According to PBEsol+DMFT, cubic RhNiCu2 in Fm-3m (with the lattice vectors of RhNiZn2) has a largest long-lived d-shell local moment in the paramagnetic state of 0.554 μB, a max. d-shell μ_inst of 1.161 μB and a mass enhancement m*/m of 2.050.
According to PBEsol+DMFT, orthorhombic CoSi in Pnma (uniaxial strain ∥ [010]: -0.5%) has a largest long-lived d-shell local moment in the paramagnetic state of 0.188 μB, a max. d-shell μ_inst of 1.337 μB and a mass enhancement m*/m of 1.428.
At the PBEsol+DMFT level, MoWTe4 in P-6m2 (1 + 1 superlattice) shows a largest long-lived d-shell local moment in the paramagnetic state of 0.000 μB and a max. d-shell μ_inst of 1.784 μB.
According to PBEsol+DMFT, tetragonal HfTiWSn in P4mm has a largest long-lived d-shell local moment in the paramagnetic state of 0.130 μB, a max. d-shell μ_inst of 1.618 μB and a mass enhancement m*/m of 1.079.
According to PBEsol+DMFT, Co2FeSn3 in Cmmm (remark: not the ground state) has a largest long-lived d-shell local moment in the paramagnetic state of 1.241 μB, a max. d-shell μ_inst of 1.990 μB and a mass enhancement m*/m of 2.245.
According to PBEsol+DMFT, orthorhombic Ta2NbAsP2 in Amm2 has a largest long-lived d-shell local moment in the paramagnetic state of 0.000 μB, a max. d-shell μ_inst of 1.716 μB and a mass enhancement m*/m of 1.031.
According to PBEsol+DMFT, AuNiAgIn in F222 has a largest long-lived d-shell local moment in the paramagnetic state of 0.150 μB, a max. d-shell μ_inst of 0.959 μB and a mass enhancement m*/m of 1.427.
At the PBEsol+DMFT level, orthorhombic ordered Hf0.25Zr0.5Ti0.25N in Pmm2 shows a largest long-lived d-shell local moment in the paramagnetic state of 0.154 μB, a max. d-shell μ_inst of 1.439 μB and a mass enhancement m*/m of 1.105.
At the PBEsol+DMFT level, monoclinic CaLa2Ni2 in P2/m shows a largest long-lived d-shell local moment in the paramagnetic state of 0.034 μB, a max. d-shell μ_inst of 1.000 μB and a mass enhancement m*/m of 1.084.
According to PBEsol+DMFT, cubic BaFeO3 in Pm-3m ((111) plane strained biaxially by +1.2%) has a largest long-lived d-shell local moment in the paramagnetic state of 3.834 μB and a max. d-shell μ_inst of 3.987 μB.
At the PBEsol+DMFT level, Ti6Al3CN2 in C2/m shows a largest long-lived d-shell local moment in the paramagnetic state of 0.109 μB, a max. d-shell μ_inst of 1.555 μB and a mass enhancement m*/m of 1.190.
At the PBEsol+DMFT level, tetragonal ScZrCoZn in P4mm shows a largest long-lived d-shell local moment in the paramagnetic state of 0.489 μB, a max. d-shell μ_inst of 1.506 μB and a mass enhancement m*/m of 1.386.